First-principles data

cubic intermetallic LiLa4Ni (111) surface in No. 216, no spin | r2SCAN | γ_surf: 0.7 J/m2
Na8Al6HSi6O26F in P1, (111) surface | r2SCAN (remark: may be polar) | γ_surf: 1.1 J/m2
monoclinic Ba24SbN7F24 (110) surface in No. 8 | r2SCAN | γ_surf: 0.3 J/m2
orthorhombic intermetallic Y3Pd (010) surface in No. 62 | r2SCAN | γ_surf: 1.1 J/m2
orthorhombic intermetallic ScNiAl2 (010) surface in No. 63, no spin | r2SCAN | γ_surf: 1.6 J/m2
ZrTaIr2SnSb in P-4m2, (100) surface | r2SCAN (remark: may be polar) | γ_surf: 2.0 J/m2
KBa2Pt8 in P3m1, (0001) surface | r2SCAN | γ_surf: 0.9 J/m2
Mg4GeS2 in Fd-3m, (310) surface | r2SCAN | γ_surf: 0.4 J/m2
V2Re in P-3m1, (10-13) surface | r2SCAN | γ_surf: 3.6 J/m2
rhombohedral intermetallic CaAu3Al7 (10-10) surface in No. 167 | r2SCAN | γ_surf: 1.2 J/m2
monoclinic potassium gallium selenide KGaSe2 (111) surface in No. 15 | r2SCAN+rVV10 | γ_surf: 0.4 J/m2
monoclinic scandium vanadium carbide Sc4V7C9 (401) surface in No. 8 | r2SCAN | γ_surf: 1.7 J/m2
monoclinic Sc15Ru8IrPt7Si (201) surface in No. 8 | PBEsol | γ_surf: 2.1 J/m2
trigonal magnesium mercury selenide Mg2HgSe2 (11-20) surface in No. 158 | r2SCAN+rVV10 | γ_surf: 0.4 J/m2
tetragonal ruthenium tantalum oxide RuTaO4 (100) surface in No. 109 | r2SCAN | γ_surf: 1.2 J/m2
β-MoGe2 in I4/mmm, (001) surface | r2SCAN | γ_surf: 1.6 J/m2